{"formula": "amorphous-phase InGaZnO₄", "case": "O atom (neighbours Ga at 1.89 Å (which has 6 O), In at 2.11 Å (5 O), In at 2.26 Å (4 O); 2.88 Å from the defect) at an O vacancy (charge 0; the missing O was bonded to 2 In and 1 Ga; nearest metals Ga at 1.7 Å, In at 1.9 Å, In at 2.7 Å, In at 3.5 Å and In at 3.6 Å)", "xc": "LAK with a full core hole on r2SCAN geometries", "remark": "such values missed their lab check; a learned potential made the glass", "defect-induced shift of the same atom's O K-edge onset [eV]": -0.59, "defect-induced shift of the same atom's O K-edge absorption centroid [eV]": 0.08}